Simulation summary

Formula, Space group, Case, Theory, Remark, "Change in relaxed cleavage energy per tantalum atom (energy of segregation from the crystal to the cleaved surface, negative means embrittlement) [eV]", "Change in relaxed work of separation ΔW_sep/W_sep,0 relative to the pure crystal [%]"
Ru (ruthenium), P6_3/mmc, "cleavage fracture on a (0001) plane decorated with Ta_Ru substitutional defects, 7.9 Ta per nm² or 1 per 2 primitive cells of the plane, neutral cell, cut between atomic planes 2.13 Å apart", PBEsol on rescaled r2SCAN geometries, the same calculation in r2SCAN missed its lab check, -0.18, -3.7